Calculations on neutral F_i in ordered Cd0.5Hg0.5S (space group R3m, no. 160) (vs. pure elements, 28 atoms/cell) with PBEsol (remark: doubtful) yield a formation energy of -1.49 eV.
Calculations on neutral Ga_Al in Ga2AlN3 (space group Imm2, no. 44) (vs. pure elements, 30 atoms/cell) with PET-OMat-S (machine-learned potential) yield a formation energy of 1.87 eV.
Calculations on a (10-10) slab of Sc2GaN3 (space group P-3m1, no. 164) (film 8.1 angstroms in thickness) with PBEsol yield an electron affinity of 3.46 eV.
Calculations on S_Cl in Na3OCl (space group Pm-3m, no. 221) (on 1 of 8 sublattice sites) with r²SCAN yield a substitution energy of 2.52 eV.
With PBE, we obtain for the (100) surface of Li3PSe4 (space group I-42m) (11.9 Å film) a calculated band gap of 1.43 eV.
Calculations on Zn2SeTe (space group P3m1) with PBE yield an electron effective mass of 0.08 m_e.
With r²SCAN, we obtain for a thin film exposing the (010) face of TiSi (roughly 8 Å in thickness, outermost Ti sites occupied by Hf) a work function of 3.52 eV.
With r2SCAN+rVV10, we obtain for Si_N (next to 3 Al and 1 Ga) in Ga5AlN3P3 (space group P3m1, no. 156) (on 1 of 9 sublattice sites) (remark: doubtful) a substitution energy of 2.90 eV.
With LDA, we obtain for a two-dimensional crystal of Bi2Te2S a calculated band gap of 0.82 eV.
With PBE, we obtain for B_C (site 2 of 2) in Hf4C3N (space group R-3m, no. 166) (on 1 of 12 sublattice sites) (remark: doubtful) a substitution energy of 1.15 eV.
With PBE+D3, we obtain for O substituting for N (site 4 of 4) in In3GaN4 (space group P3m1) (1 in 16) (remark: doubtful: it includes the strain energy of another functional's geometry) a substitution energy of -2.07 eV.
With PBE, we obtain for a (001) slab of MnP-type PtGe (film 12.3 angstroms in thickness) a surface energy of 1.10 J/m2.
With MACE-MPA-0 (machine-learned potential), we obtain for Mo_Ti (site 1 of 3) in Ti3NbCN3 (space group R3m, no. 160) (on 1 of 12 sublattice sites) a substitution energy of 2.94 eV.
Calculations on a (11-20) slab of Cd2MgS3 (space group P3m1, no. 156) (film 6.1 angstroms in thickness) with PBEsol yield a mean distance to the nearest neighbour of 2.434 Å, a distance between the film's outermost nuclei of 4.431 Å and a shortest distance between two atoms of 2.374 Å.
Calculations on Mg2CdPr (space group Fm-3m, no. 225) with MACE-MPA-0 (machine-learned potential) yield a formation energy of -0.18 eV/atom.
With PBEsol, we obtain for a (001) slab of RhO2 (space group P4_2/mnm, no. 136) (film 7.7 angstroms in thickness) a density of states within about 0.2 eV of the Fermi level of 0.878 states/eV per atom.